According to rev-vdW-DF2, tetragonal Zn$_2$Pd$_2$Zr (space group P4/mbm) (remark: doubtful) has an average DOS within approximately ±0.2 eV of the Fermi level of 0.644 states/eV per atom.
According to BEEF-vdW, Ga substituting for Ge in pyrochlore Lu2Ge2O7 (space group Fd-3m) (1 in 8) (remark: doubtful: it includes the strain energy of another functional's geometry) has a substitution energy E$_{sub}$ of 1.50 eV.
According to DFT (PBEsol), cubic Ir$_2$FeMg (space group Fm$\bar{3}$m) has a stiffness matrix element C12 of 171.3 GPa, a stiffness matrix element C44 of 134.1 GPa, a max. atomic spin moment m$_s$ of 3.094 μB, a magneto-crystalline anisotropy energy per atom (positive values indicate an easy axis) of 0.000 meV/atom, a magnetocrystalline anisotropy energy density (positive for an easy axis) of 0.000 MJ/m³ and an element-resolved orbital moment for the most magnetic element of 0.121 μB.
At the DFT (r2SCAN) level, the (110) surface of Pd4NiIn5 (space group P4/mmm) (6.8 Å film) shows a WF of 4.47 eV.
According to DFT (PBEsol), Cd substituting for Zn (site 1 of 2) in Zn (space group R-3m) (8.33% Cd) (remark: doubtful: the result may owe much to the strain of another method's geometry) has an average DOS within approximately ±0.4 eV of the Fermi level of 0.207 states/eV per atom.
At the DFT (PBEsol) level, rhombohedral ZnCePO (space group R$\bar{3}$m) shows an average DOS within approximately ±0.4 eV of the Fermi level of 1.549 states/eV per atom, a spin polarisation near the Fermi level of 71.32 % and a max. atomic spin moment m$_s$ of 0.753 μB.
According to DFT (r2SCAN), a cubic BAs(110) slab (space group F$\bar{4}$3m) (6.8 Å film) has an ionisation energy of 5.48 eV.
At the EV93 level, a hexagonal Al$_2$GaAs$_3$(10$\bar{1}$0) slab (space group P6$_3$mc) (10.4 Å film) shows a calculated E$_g$^dir of 1.569 eV.